wolframite-type InVO4 (space group P2/c), -1.5% biaxial strain in the (001) plane
functional: BEEF-vdW
E(ε) − E(0): 4.342 meV atom⁻¹
average of the two in-plane principal stresses (tension taken as positive): -3.815 GPa

Rb$_{2}$CuBr$_{3}$Cl (space group Amm2)
functional: MACE-MPA-0 (machine-learned potential)
remark: not the ground state
VRH shear modulus G: 5.79 GPa
Young's modulus (Voigt–Reuss–Hill average): 14.22 GPa
polycrystalline Poisson's ratio ν (Hill average): 0.229
longitudinal acoustic velocity (polycrystalline average): 2.310 km/s
polycrystalline shear wave velocity: 1.371 km/s
Debye temperature Θ$_{D}$ from the average sound velocity: 133.0 K

GaAl$_{3}$BAs$_{5}$ (space group R3m), -2.25% biaxial strain in the (0001) plane
functional: RS-DDH
calculated direct gap E$_{g}$,dir: 0.928 eV

Sc$_{2}$PbSnO$_{6}$ (space group R3), +2% biaxial strain in the (0001) plane
functional: DFT-PBEsol
E(ε) − E(0): 9.320 meV atom⁻¹
average of the two in-plane principal stresses (tension taken as positive): 5.708 GPa